DFT results

EuAl2Cl8 in P2/c / r2SCAN+rVV10 / B/G 2.45 / vl 2.97 km/s / transverse sound velocity 1.53 km/s / average elastic wave velocity vm 1.71 km/s / θD 170 K / lower limit of lattice thermal conductivity 0.37 W/m·K
Na2CeSc2Se6 in C2/m / r2SCAN+rVV10 / Vzz(Sc) 0.23 ×10²¹ V/m² / Sc quadrupolar asymmetry parameter ηQ 0.42 / magnitude of e²qQ/h at the Sc site 1.20 MHz / highest pure quadrupole resonance frequency of scandium 0.253 MHz
LaPI in C2/m / hybrid DFT (HSE06) / computed E_gap 1.6 eV
IrGe4 in Ccce / DFT (r2SCAN) / incompressibility 109 GPa
Zn2SiTe4 in I-42m / r2SCAN+rVV10 shifted to the HSE06 gap / computed optical absorption onset relative to Eg 0.61 eV / direct absorption onset at α = 10 μm⁻¹ 2.65 eV / direct optical absorption coefficient α at λ = 589 nm 0.00 per μm / limiting efficiency of a 0.5-micrometre-thick solar cell based on the direct absorption spectrum 8.9 %
K2TaBr6 in P21/c / r2SCAN+rVV10 / electron effective mass m* 3.50 m0
CaCuZn3 in Cmcm / DFT (r2SCAN) / absorption cross section per particle volume (C_abs/V) for a small sphere immersed in water, 400 to 700 nm 24 μm²/μm³ / absorption cross section per particle volume (C_abs/V) for a small sphere immersed in water, 700 to 1350 nm 2.2 μm²/μm³
K2CuRhBr6 in Fm-3m / r2SCAN+rVV10 / energy above hull (E_hull) 47 meV per atom / E_coh per atom 3.11 eV atom⁻¹ / D_calc 4.55 g cm⁻³
HfZr2 in Pnma / DFT (r2SCAN) / average Hf Bader charge -0.53 e / average Zr Bader charge 0.27 e
SrLa5As6 in C2/m / r2SCAN+rVV10 / position of the reflectivity dip 420 nm / reflectance R(λ_dip) 27 %
ZrVCl6 in P-31c / r2SCAN+U+rVV10 / volume per atom 25 Å3/atom
AgBi2O4 in P4/ncc / r2SCAN shifted to the HSE06 gap / refractive index for 589 nm light polarised normal to the c axis 2.54 / index of refraction along c at a wavelength of 589 nm 2.22